{"formula": "monoclinic Mn6N", "sg": "C2/m", "case": "neutral interstitial carbon (C_i), 28-atom supercell, Mn-rich conditions", "xc": "PBEsol", "defect formation enthalpy ΔHf [eV]": 0.15}
{"formula": "tetragonal PtPd9Bi2", "sg": "P4/mmm", "case": "neutral palladium-site vacancy (VPd) (site 3 of 4), supercell size: 24 atoms, reference: pure elements", "xc": "HSE06", "remark": "doubtful: it includes the strain energy of another functional's geometry", "defect formation enthalpy ΔHf [eV]": 0.87}
{"formula": "tetragonal La2Rh4AuAs3", "sg": "P-4m2", "case": "neutral antisite lanthanum on the rhodium sublattice (LaRh) (site 2 of 3), supercell size: 30 atoms, reference: pure elements", "xc": "r2SCAN", "defect formation enthalpy ΔHf [eV]": 1.00}
{"formula": "triclinic La6Ge2AsTe3", "sg": "P-1", "case": "neutral tellurium-site vacancy (VTe) (site 2 of 2), supercell size: 36 atoms, reference: pure elements", "xc": "HSE06", "remark": "doubtful: it includes the strain energy of another functional's geometry", "defect formation enthalpy ΔHf [eV]": 4.41}
{"formula": "hexagonal ordered ScTe0.5Se0.5", "sg": "P-6m2", "case": "neutral tellurium-site vacancy (VTe), supercell size: 36 atoms, reference: pure elements", "xc": "MS0", "remark": "doubtful: it includes the strain energy of another functional's geometry", "defect formation enthalpy ΔHf [eV]": 3.56}
{"formula": "rhombohedral Pd3Te8", "sg": "R-3", "case": "neutral antisite palladium on the tellurium sublattice (PdTe) (4-fold site), 33-atom supercell, Pd-rich conditions", "xc": "HSE06", "remark": "doubtful: it includes the strain energy of another functional's geometry", "defect formation enthalpy ΔHf [eV]": -0.25}
{"formula": "trigonal Pb5SnSe6", "sg": "P-3m1", "case": "neutral selenium-site vacancy (VSe) (site 2 of 3), supercell size: 36 atoms, reference: pure elements", "xc": "HSE06", "remark": "doubtful: it includes the strain energy of another functional's geometry", "defect formation enthalpy ΔHf [eV]": 2.47}
{"formula": "hexagonal SrAg3Ga2", "sg": "P6/mmm", "case": "neutral native strontium interstitial (Sr_i), supercell size: 36 atoms, reference: pure elements", "xc": "TM", "remark": "doubtful: it includes the strain energy of another functional's geometry", "defect formation enthalpy ΔHf [eV]": 1.74}
{"formula": "rhombohedral Be17Ta2", "sg": "R-3m", "case": "neutral beryllium-site vacancy (VBe) (12-fold site), 38-atom supercell, Ta-rich conditions", "xc": "HSE06", "remark": "doubtful: it includes the strain energy of another functional's geometry", "defect formation enthalpy ΔHf [eV]": 1.62}
{"formula": "SnTeS4", "case": "neutral tin-site vacancy (VSn) in a sheet, supercell size: 36 atoms, reference: pure elements", "xc": "PET-OMAD-S (machine-learned potential)", "remark": "doubtful", "defect formation enthalpy ΔHf [eV]": 5.17}
{"formula": "tetragonal MnFePd3Ni3", "sg": "P4mm", "case": "neutral antisite nickel on the manganese sublattice (NiMn), supercell size: 32 atoms, reference: pure elements", "xc": "PBEsol", "defect formation enthalpy ΔHf [eV]": 0.81}
{"formula": "Cd3HgZnS5", "sg": "P1", "case": "neutral Cd vacancy (site 3 of 3), 30-atom cell, from the pure elements", "xc": "LDA", "remark": "doubtful: it includes the strain energy of another functional's geometry", "defect formation enthalpy ΔHf [eV]": 4.07}
{"formula": "SrGeN2", "sg": "P21/c", "case": "neutral Sr vacancy, 32-atom cell, from the pure elements", "xc": "HSE06", "defect formation enthalpy ΔHf [eV]": 6.13}
{"formula": "tetragonal TiSi4C5", "sg": "I-4", "case": "neutral titanium-site vacancy (VTi), supercell size: 40 atoms, reference: pure elements", "xc": "r²SCAN+D3(BJ)", "defect formation enthalpy ΔHf [eV]": 7.07}
{"formula": "tetragonal ordered In0.4Al0.6As0.8Sb0.2", "sg": "I-4m2", "case": "neutral arsenic-site vacancy (VAs) (site 1 of 2), supercell size: 30 atoms, reference: pure elements", "xc": "r2SCAN", "defect formation enthalpy ΔHf [eV]": 3.54}
{"formula": "monoclinic ordered Mg0.125Zn0.875O", "sg": "C2", "case": "neutral interstitial lithium (Li_i), supercell size: 32 atoms, reference: pure elements", "xc": "LDA", "remark": "doubtful: it includes the strain energy of another functional's geometry", "defect formation enthalpy ΔHf [eV]": -0.77}
{"formula": "rhombohedral Hf2GaC", "sg": "R-3m", "case": "neutral gallium-site vacancy (VGa), supercell size: 28 atoms, reference: pure elements", "xc": "PET-OMat-S (machine-learned potential)", "defect formation enthalpy ΔHf [eV]": 2.18}
{"formula": "monoclinic MnPdO4", "sg": "P21/c", "case": "neutral antisite manganese on the palladium sublattice (MnPd), supercell size: 36 atoms, reference: pure elements", "xc": "BEEF-vdW", "remark": "doubtful: it includes the strain energy of another functional's geometry", "defect formation enthalpy ΔHf [eV]": -4.46}
{"formula": "hexagonal CaCu2Zn3", "sg": "P6/mmm", "case": "neutral zinc-site vacancy (VZn), supercell size: 36 atoms, reference: pure elements", "xc": "HSE06", "remark": "doubtful: it includes the strain energy of another functional's geometry", "defect formation enthalpy ΔHf [eV]": 1.07}
{"formula": "tetragonal BeHgGeSe4", "sg": "I-4", "case": "neutral mercury-site vacancy (VHg), supercell size: 35 atoms, reference: pure elements", "xc": "r2SCAN", "defect formation enthalpy ΔHf [eV]": 2.53}
{"formula": "trigonal HfWN", "sg": "P3m1", "case": "neutral hafnium-site vacancy (VHf), supercell size: 27 atoms, reference: pure elements", "xc": "vdW-DF3-opt1", "remark": "doubtful: it includes the strain energy of another functional's geometry", "defect formation enthalpy ΔHf [eV]": 3.36}
{"formula": "rhombohedral ordered Ba0.5Sr0.5Te", "sg": "R-3m", "case": "neutral interstitial copper (Cu_i), supercell size: 28 atoms, reference: pure elements", "xc": "HSE06", "remark": "doubtful: it includes the strain energy of another functional's geometry", "defect formation enthalpy ΔHf [eV]": 1.63}
{"formula": "orthorhombic CsLaCdTe3", "sg": "Cmcm", "case": "neutral lanthanum-site vacancy (VLa), supercell size: 36 atoms, reference: pure elements", "xc": "PBEsol", "defect formation enthalpy ΔHf [eV]": 6.50}
{"formula": "tetragonal La2Rh3ZnGe4", "sg": "P-4m2", "case": "neutral germanium-site vacancy (VGe) (site 3 of 3), supercell size: 30 atoms, reference: pure elements", "xc": "PBEsol", "defect formation enthalpy ΔHf [eV]": 1.94}
{"formula": "monoclinic AlSbSe4", "sg": "C2/m", "case": "neutral selenium-site vacancy (VSe) (next to 2 Al and 1 Sb), supercell size: 36 atoms, reference: pure elements", "xc": "MACE-MPA-0 (machine-learned potential)", "remark": "doubtful: it includes the strain energy of another functional's geometry", "defect formation enthalpy ΔHf [eV]": -0.01}
{"formula": "cubic ScTaFe4", "sg": "F-43m", "case": "neutral tantalum-site vacancy (VTa), supercell size: 24 atoms, reference: pure elements", "xc": "BEEF-vdW", "remark": "doubtful: it includes the strain energy of another functional's geometry", "defect formation enthalpy ΔHf [eV]": 2.86}
{"formula": "Nb5W2Mo5", "sg": "C2/m", "case": "neutral Mo vacancy (next to 2 Mo and 6 Nb), 36-atom cell, from the pure elements", "xc": "r2SCAN", "defect formation enthalpy ΔHf [eV]": 3.58}
{"formula": "orthorhombic ordered Si0.5Ge0.375Sn0.125", "sg": "Amm2", "case": "neutral silicon-site vacancy (VSi) (next to 2 Ge, 1 Si and 1 Sn), supercell size: 32 atoms, reference: pure elements", "xc": "optB86b-vdW", "remark": "doubtful: it includes the strain energy of another functional's geometry", "defect formation enthalpy ΔHf [eV]": 0.63}
{"formula": "trigonal BaRuPtO6", "sg": "P312", "case": "neutral native oxygen interstitial (O_i), supercell size: 27 atoms, reference: pure elements", "xc": "PBEsol", "defect formation enthalpy ΔHf [eV]": 0.59}
{"formula": "Sr2Au4ZnGe3", "sg": "P-4m2", "case": "neutral Ge vacancy (4-fold site), 30-atom cell, from the pure elements", "xc": "PET-OMat-S (machine-learned potential)", "defect formation enthalpy ΔHf [eV]": 1.04}
{"formula": "tetragonal KNa2NiO2", "sg": "I4/mmm", "case": "neutral sodium-site vacancy (VNa), supercell size: 30 atoms, reference: pure elements", "xc": "LDA", "remark": "doubtful: it includes the strain energy of another functional's geometry", "defect formation enthalpy ΔHf [eV]": 1.75}
{"formula": "rhombohedral Nb2Cr3Al", "sg": "R-3m", "case": "neutral antisite aluminum on the niobium sublattice (AlNb), supercell size: 24 atoms, reference: pure elements", "xc": "PBEsol", "defect formation enthalpy ΔHf [eV]": 0.81}